Calculated properties

At the r²SCAN with semicore states level, an O atom (bonded to 2 In and 1 Ga at 1.80 to 2.15 Å) in amorphous phase of In-Ga-Zn-O with 1:2:1 cation stoichiometry (melt-quench model no. 1, without defects) (remark: such values missed their lab check; a learned potential made the glass) shows a ¹⁷O QCC (C_Q) of 5.57 MHz.
According to LAK on r²SCAN geometries, a Zn atom (bonded to 5 O; 3.88 Å from the defect) at an O vacancy holding one H (charge +1; as H on metal; the missing O was bonded to 3 In and 1 Ga; nearest metals In at 1.9 Å, In at 2.2 Å, In at 2.6 Å, Ga at 2.7 Å and In at 3.8 Å) in amorphous phase of In-Ga-Zn-O with 3:2:1 cation stoichiometry (remark: such values missed their lab check; a learned potential made the glass) has a C_Q(⁶⁷Zn) of -23.1 MHz.
According to r²SCAN+rVV10, SiCl4 on the rutile GeO2 (110) surface, bare (coverage 0.93 per nm², reacted: split into SiCl3 (on O) and Cl (on Ge), 1 Si-Cl bond opened) (remark: not checked against measurements; depends on the slab's thickness; other products may be lower) has a reaction energy for chemisorption from the gas, with reaction at the surface (negative = exothermic) of -1.95 eV.
According to harmonic transition-state theory on optB88-vdW//rev-vdW-DF2, N2 dissociation (N2* → 2 N*) on Ru(0001) with 9.8 preadsorbed NH per nm² (slab area 1.02 × 10⁻¹⁴ cm² per cell) (remark: the same calculation in rev-vdW-DF2 missed its lab check on clean surfaces' barriers; the layer rearranges into a higher form than its reference, and a lower one may exist; the barrier may be too high, as the path starts above the reactants' lowest state) has a log₁₀ of the forward rate constant k_f (s⁻¹) at 200 °C of -15.0, a log₁₀ of the forward rate constant k_f (s⁻¹) at 300 °C of -10.3 and a log₁₀ of the forward rate constant k_f (s⁻¹) at 400 °C of -7.0.
According to r²SCAN + spin-orbit coupling, B2 RhBe (remark: not checked against measurements) has a ρ₀ × λ, isotropic constant electron mean free path of 5.44 ×10⁻¹⁶ Ω m².
At the r2SCAN meta-GGA level, N on Ga's site in wurtzite GaN (P63mc) (net spin 0 μB at charge 0 and 1 μB at charge -1, in a metastable form at charge 0) (remark: such energies were too low in their lab check) shows a vertical emission energy for radiative capture of an electron by the defect in charge state 0 of 0.08 eV, an E_opt (vertical), electron photoionization to the conduction band from charge -1 of 1.31 eV, a vertical transition energy for radiative hole capture, initial charge state -1 of 1.06 eV and an E_abs for hole photoemission to the valence band from q = 0 (vertical) of 2.28 eV.
At the r2SCAN meta-GGA level, an O atom (bonded to 1 In, 1 Ga and 1 Zn; to 2 In, 1 Ga and 1 Zn without the defect; 2.62 Å from the defect) at an O vacancy holding one H (charge -1; as H on metal; the missing O was bonded to 1 In, 1 Ga and 1 Zn; nearest metals In at 2.2 Å, In at 2.6 Å, Ga at 3.3 Å, Zn at 3.6 Å and Ga at 3.8 Å) in amorphous phase of In-Ga-Zn-O with 2:1:1 cation stoichiometry (remark: such values missed their lab check; a learned potential made the glass; it may ionize in a larger cell; metals trap two of the electrons, and in HSE06 such forms are almost never as stable as charge +1; includes a lasting rearrangement of the glass) shows a ¹⁷O QCC (C_Q) of 6.20 MHz and a quadrupole asymmetry parameter η of 0.42.
At the r²SCAN on r²SCAN+rVV10 geometries level, a surface O atom (bonded to 2 H and Hf; accepting an H bond from O, donating an H bond to Se; 0.2 Å above the adsorbate-free surface's top heavy atom) beside reacted H2Se (split into HSe (on Hf) and H (on O)) on hydroxylated (-111) surface of monoclinic HfO2 with 2.3 terminal and 2.3 bridging OH groups per nm² (adsorption density 0.76 nm⁻²) (remark: other products may be lower) shows a ground-state partial charge on O from Bader analysis of -1.31 e and a final-state Bader charge of O, including the core-hole charge of -0.82 e.
At the ωB97X-D3(BJ) level, gaseous BiPh2⁺ (singlet, cation of: diphenylbismuth) shows a zero-point vibrational energy of 4.975 eV.
According to scalar-relativistic MP2, the Fe–Pt pair (neutral atoms, isolated) (head-on approach along the lowest potential curve found, at the stated c.m. energy) (remark: not checked against measurements; lacks spin-orbit coupling, which matters here) has a minimum internuclear distance at a collision energy of 100 eV of 1.073 angstrom.
According to rev-vdW-DF2, substitutional Ge at a site 2.5 Å below the Mo(111) surface has a height h of Ge above the top atoms of the bare surface of -2.53 angstrom, an off-site displacement of Ge of 0.08 angstrom, a d_min(Ge–Mo) of 2.54 angstrom, a Ge Bader charge of -0.36 e and a maximum displacement of the host atoms of 0.04 angstrom.
According to ωB97M-V/SMD//B3LYP-D4, the cleavage of the Si–Si bond in the Si cluster model Si(OH)3-SiH3 by aqueous F⁻ (associative attack at 1 molar etchant, with 2 more water molecules included explicitly) (remark: this method missed its lab check; the change with temperature is unreliable; B3LYP-D4 and ωB97M-V disagree, so the saddle may be misplaced) has a Gibbs free energy of activation ΔG‡ at 80 °C for the greatest climb from the reactants or any previously reached minimum of 45.0 kJ mol⁻¹ and a log10 of the Eyring rate constant per bond (s⁻¹) at 80 °C and 1 M etchant of 6.2.
According to DFT (PBEsol), the band of the symmetric N-H stretch of weakly hydrogen-bonded NH2 bonded to Si (the higher in wavenumber of 2 such; 3 modes per cell) at the reacting site after the step N-H* + MoCl5 → N-MoCl4* + HCl on β-Si3N4(0001) with 6.0 NH2 and 6.0 NH per nm² (1.5 nm² cell) (remark: such values missed their lab check in r2SCAN+rVV10; the product may have lower forms) has an intensity-weighted average harmonic wavenumber of 3405 1/cm.
At the DD-PBE0 level, N_O in a-InGaZnO4 (cooling rate 3 K/ps) (site-averaged, Fermi level at the conduction band minimum (n-type limit), ½N2 and ½O2 references) (remark: a learned potential made the glass; not checked against measurements, and a related check on crystals missed; a single hole may be bound too weakly) shows a formation energy of the defect in the 0 charge state of 4.71 eV.
According to ωB97M-V/C-PCM//B3LYP-D4, the reaction GeHF2-GeH3 + HF2⁻ (Ge-Ge cleavage, aqueous, Ge cluster model) (associative attack at 1 molar etchant, with 3 more water molecules included explicitly) (remark: this method missed its lab check; the change with temperature is unreliable; B3LYP-D4 and ωB97M-V disagree, so the saddle may be misplaced; ωB97M-V's barriers for Ge and SiGe are far above those from measured etch rates) has a log10 of the Eyring rate constant per bond (s⁻¹) at 80 °C and 1 M etchant of -7.7.
According to r2SCAN meta-GGA, a Zn atom (bonded to 4 O; 3.57 Å from the defect) at an O vacancy holding one H (charge +1; as H on metal; the missing O was bonded to 3 In; nearest metals In at 2.1 Å, In at 2.2 Å, In at 2.9 Å, In at 3.5 Å and Zn at 3.6 Å) in amorphous In-Zn oxide (In:Zn = 1:5) (remark: not checked against measurements; a learned potential made the glass; without the cell's charged background, about 0.2 eV higher per unit of positive charge; with the core hole its sign may differ) has a Zn 1s binding energy shift in the initial-state approximation, relative to the Zn mean in the pristine film of 0.02 eV and an initial-state Zn 1s core-level binding energy shift relative to the same atom in the defect-free structure of 0.15 eV.
At the harmonic transition-state theory on r²SCAN+rVV10//rev-vdW-DF2 level, the reaction CN* → C* + N* on Si-terminated MnP-type RhSi(011) (axes b < a < c) (remark: the same calculation in rev-vdW-DF2 missed its lab check on barriers; the barrier may be too low, as DFT didn't follow the whole path) shows a log₁₀ of the forward rate constant k_f (s⁻¹) at 200 °C of -25.4, a log₁₀ of the forward rate constant k_f (s⁻¹) at 300 °C of -19.0, a log₁₀ of the forward rate constant k_f (s⁻¹) at 400 °C of -14.5 and a log10 of the reverse rate constant in s⁻¹ at 300 °C, per site at unit coverages of 0.1.
According to HSE06 hybrid DFT, hydrogen in an interstitial position in bixbyite dysprosium(III) oxide (atoms exchanged with reservoirs of the pure elements) (remark: a lower state may be missing; the guest's 4f shell is frozen; not checked against measurements) has a defect formation energy E^f for a mid-gap Fermi level of 0.00 eV, a lowest-formation-energy charge state at midgap of 1 e and a defect formation energy ΔH_D,q (q = +1, E_F = E_V) of -2.73 eV.
At the ωB97M-V/C-PCM//B3LYP-D4 level, the aqueous cleavage of the Al-N bond of [Al(OH)3-NH2]⁻ (a cluster model of AlN in an alkali) by acid hydrolysis with H3O⁺ (3 further explicit waters, etchant at 1 mol/L, hydrolysis) (remark: this method missed its lab check; the metal has fewer neighbors than in many solids, so may react far more easily than its film; the metal may hold too few waters; ωB97M-V's barriers on metals are below measured ones) shows a Gibbs free energy of activation ΔG‡ at 25 °C for the greatest climb from the reactants or any previously reached minimum of 24.6 kJ mol⁻¹ and a log10 of the Eyring rate constant per bond (s⁻¹) at 25 °C and 1 M etchant of 8.5.
According to CCSD(T)//ωB97X-D3(BJ), the gas-phase dissociation Rh(NMe2) → Rh + NMe2 (remark: not checked against measurements; a ground state's spin is unsure; an atom's spin-orbit lowering may be too small) has a ΔE_diss(0 K) of 2.26 eV.
At the optB88-vdW//r²SCAN+rVV10 level, imidazole adsorbed on bare TiN(100) (1.16 nm² cell) (remark: not checked against measurements; its electronic state is in doubt) shows an adsorption energy of the intact molecule, negative when bound of -1.11 eV.
At the ωB97M-V//r²SCAN+rVV10 level, the reaction O-H* + MoO2Cl2 → O-MoO2Cl* + HCl at a full inhibitor layer of 1,2,4-triazole (bound by triazole + OH* → C2H2N3* + H2O; 3.4 per nm²) on amorphous SiO2 with 4.1 OH per nm² (1.45 nm² cell) (remark: not checked against measurements; one patch of a glass that a learned potential made; the slab has a lower form) shows a transition-state energy relative to the separated reactants of 1.40 eV, a barrier height measured from the adsorbed state of 2.46 eV, an energy change of reaction from isolated reactants to adsorbed products of 1.03 eV and a reaction energy to the fully separated products, referenced to the separated reactants of 0.63 eV.
At the ωB97M-V//PBE0-D3(BJ) in PySCF level, the gas-phase reaction Zn(SiH3)Cl → ZnCl + SiH3 shows a bond dissociation enthalpy at 298 K of 298.7 kJ mol⁻¹.
At the r²SCAN+rVV10 level, one Na atom on defect-free freestanding single-layer GaS (at the saddle point for penetration through the sheet) shows an atom–sheet distance, measured from the sheet's mid-plane of 1.36 angstrom, a Bader charge on the Na atom of 0.82 e, a Na magnetic moment (Hirshfeld) of 0.03 Bohr magnetons, a net magnetic moment (spin) of 1 Bohr magnetons, a shortest Na-S distance of 2.42 angstrom and a shortest Na-Ga distance of 2.50 angstrom.
According to r2SCAN meta-GGA, an In atom (bonded to 5 O; 2.59 Å from the defect) at interstitial H (charge +1; as a hydroxyl; nearest metals In at 2.6 Å, In at 2.6 Å, Ga at 2.8 Å, In at 2.8 Å and In at 3.2 Å) in amorphous In-Ga mixed oxide with a molar In-to-Ga ratio of 3:1 (remark: not checked against measurements; a learned potential made the glass; includes a lasting rearrangement of the glass; without the cell's charged background, about 0.2 eV higher per unit of positive charge; with the core hole its sign may differ) has an In 1s binding energy shift in the initial-state approximation, relative to the In mean in the pristine film of 0.24 eV and an initial-state In 1s core-level binding energy shift relative to the same atom in the defect-free structure of 0.03 eV.
At the r²SCAN+rVV10 level, a gain peak (mostly the Ge-H stretch of GeH bonded to two Ge and Si) in the infrared difference spectrum (after less before, reacting groups only, field normal to the surface, 20 cm-1 line width) of the step Si-H* + Hf(NMe2)4 → Si-Hf(NMe2)3* + HNMe2 on hydrogen-terminated Si0.5Ge0.5(100) (2×1 reconstruction, one hydrogen atom at each end of every dimer) (computational cell 1.2 nm² in area) (remark: not checked against measurements; this method's intensities are noisy on Si and Ge, and weak ones by twofold or more; one random arrangement of the alloy; the product may have lower forms) shows an IR intensity gain per cell, expressed as a single line of equal peak height of 20 km/mol.
According to r²SCAN+rVV10 on rev-vdW-DF2 geometries, an ordered monolayer of the phosphonic acid C18H39O3P (R-PO(OH)2 → RPO3H* + H*, R = octadecyl, H* on a surface anion) on bare wurtzite ZnO(10-10) (2.39 molecules per nm², 2 per cell) (remark: not checked against measurements; protons moved, so the layer isn't quite the equation's product) has an average reaction energy per adsorbate (uncoated surface and gas as reference, negative = favourable) of -4.83 eV.
According to RPBE//rev-vdW-DF2, Mo(NH2)Br* → Mo(NH)Br* + H* on the Mo/N-terminated β-Mo2N(001) surface (remark: the program warned about an electronic state) has an activation energy (E_a) relative to the adsorbed reactant state of 1.27 eV.
According to r²SCAN on HSE06 geometries, the vacancy–hydrogen complex (V_Si–H_i) in silicon (spin-1/2 center with charge 0, near-Cs symmetry) has a total spin-up minus spin-down population of the H atoms of 0.05 electrons and a total spin-up minus spin-down population of the Si atoms of 0.95 electrons.
At the ωB97X-D3(BJ) level, gaseous WOF4 (name: tetrafluorooxotungsten) shows a W–O separation of 1.665 angstrom, a tungsten–fluorine distance (centre to ligand) of 1.851 angstrom, a smallest F–W–F valence angle of 86 degrees, a widest F–W–F angle of 150 degrees and a F–W–O valence angle of 105 degrees.
According to ωB97M-V//ωB97X-D3(BJ), the gas-phase dissociation Si(NMe2)2(OiPr)⁺ → Si(NMe2)(OiPr)⁺ + NMe2 (remark: not checked against measurements) has an energy of dissociation at 0 K of 4.62 eV.
At the PBEsol on r²SCAN+rVV10 geometries level, rutile-structured TiO2 with Ca-for-Ti and F-for-O substitutions (1 and 2, respectively, per 16-f.u. supercell) (most stable configuration found, cell and ions fully relaxed, P1 symmetry, ideal rutile axes (a ≤ b)) (remark: not checked against measurements; the rutile cell can't hold a distortion that may lower it) shows an average titanium Born charge along a of 5.89 e, a mean titanium dynamical effective charge along the b axis of 5.83 e, an average dynamical effective charge of titanium in the c direction of 7.06 e, an average calcium Born charge along a of 2.70 e, a mean calcium dynamical effective charge along the b axis of 2.71 e and an average dynamical effective charge of calcium in the c direction of 3.12 e.